- wurtzite CoO(0001) with 5.7 bridging OH per nm² (a model of cobalt's native oxide), reaction Ru(EtCp)2 → C14H17Ru* + H* (by C-H scission, and then H2O leaves to the gas; Ru(EtCp)2 = bis(ethylcyclopentadienyl)ruthenium) at a full inhibitor layer of (dimethylamino)trimethylsilane (bound by SiMe3(NMe2) + H* → SiC3H9* + C2H7N; 2.8 per nm²), 1.40 nm² cell: optB88-vdW//r²SCAN+rVV10 (remark: not checked against measurements; from a constrained structure, not a true saddle; the highest top is that of the by-product's leaving; the true top may be higher; this method nearly closes the oxide's gap) apparent activation energy relative to the separated reactants 2.15 eV, activation energy from the adsorbed state 2.96 eV, energy of an earlier top, at which the bonds change (relative to the separated reactants) 1.78 eV